DFT results

At the r2SCAN meta-GGA level, Y3RuTe2 [C2/m] shows a density of 6.21 g/cm³, a ΔE vs. competing phases of 96 meV/atom, an E_coh of 4.96 eV/atom and a density of states at the Fermi level of 0.59 per eV per atom.

At the r2SCAN meta-GGA level, the (100) facet of cubic AlF3 (remark: may be polar) shows a surface energy σ of 2.87 J/m2.

According to r2SCAN meta-GGA, BaDyAgSe3 [Cmcm] has a density of 6.58 g/cm³ and a ΔE vs. competing phases of -21 meV/atom.

According to r2SCAN+rVV10, NaDyO2 [C2/c] has a formation energy per atom of -3.13 eV/atom.

At the r2SCAN+U level, Y8CdMn7O24 [P-1] shows a formation energy per atom of -2.98 eV/atom.

At the DFT (PBEsol) level, Ag4CdAl3 [P3m1] shows a net magnetic moment μ of 0.00 Bohr magnetons per atom.

At the r2SCAN meta-GGA level, NiSi4B28As30 [R3m] shows an atomic volume of 14.1 A^3/atom.

At the r2SCAN+rVV10 level, Cs2NaTlF6 [Fm-3m] shows a net magnetic moment μ of 0.00 Bohr magnetons per atom.

At the HSE06 hybrid DFT level, SrZrO3 [Pnma] shows a calculated band-gap energy of 5.31 eV.

According to r2SCAN meta-GGA, Zr2NS [P63/mmc] has an atomic volume of 15.0 A^3/atom.

According to r2SCAN meta-GGA, Ti2NbAl3 [Cmmm] has a net magnetic moment μ of 0.00 Bohr magnetons per atom.

According to HSE06 hybrid DFT, K2TiO2(O2) [Cc] has a formation energy per atom of -2.09 eV/atom.

According to r2SCAN+rVV10, the (0001) facet of CoTe3 [P-31m] (spin-unpolarized) has a surface energy σ of 0.61 J/m2.

At the HSE06 hybrid DFT level, CuCd2GaS4 [I-42m] shows a calculated minimum direct energy gap of 1.90 eV and a calculated E_g^SOC of 1.89 eV.

At the r2SCAN+rVV10 level, the (001) facet of CuCd2InSe4 [Cm] shows a surface energy σ of 0.46 J/m2.

According to r2SCAN meta-GGA, Ba8Sr7Hg(O2)16 [P1] has an atomic volume of 15.8 A^3/atom.

At the r2SCAN meta-GGA level, Fe2Co3Ga [P-3m1] shows a maximum local magnetic moment of 3.00 μB, a μ_0M of 1.70 T, an absolute value of the spin polarization at E_F of 65 % and an E(lowest non-FM order) − E(FM) of 116 meV per magnetic atom.

At the HSE06 hybrid DFT level, KNa13Ra7Ba14Hg7As14S14 [P3] shows a calculated band-gap energy of 1.62 eV.

According to r2SCAN meta-GGA, Hf4Ta2TlB8Bi [C2/c] has an atomic volume of 14.5 A^3/atom.

At the r2SCAN meta-GGA level, Ti6NiPd [F4132] shows a formation energy per atom of -0.26 eV/atom.

According to r2SCAN+rVV10, ordered InSe0.25S0.75 [Pmn21] has a calculated minimum direct energy gap of 1.28 eV.

At the BEEF-vdW, on RPBE's structures level, the (001) facet of ordered Zr3Si2Se0.25S0.75 [P21/m] shows a BEEF-vdW oxygen adsorption energy E_ads of -0.31 eV.

At the r2SCAN meta-GGA level, Mg2PtAu [P4/mmm] shows a bulk elastic modulus of 112 GPa.

According to HSE06 hybrid DFT, BiAuCl4 [P4122] has a calculated band-gap energy of 3.57 eV.